With DFT-PBEsol, we obtain for ordered Sr0.25Ca0.75O (No. 166) an energy of formation of -3.0 eV/atom. With DFT (LDA), we obtain for the Fe-Ir-Ni compound Fe2IrNi (No. 10) (remark: not the ground state) a volume of 11 Å³/atom. Calculations on Ta5NbN3 (Cm) (-2% biaxial strain in the (001) plane) with DFT-r2SCAN yield a volume of 13 Å³/atom. With SCAN, we obtain for Ag2CuSn (Pmn21) (at 20 GPa) a density of states within about 0.2 eV of the Fermi level of 0.210 states/eV per atom.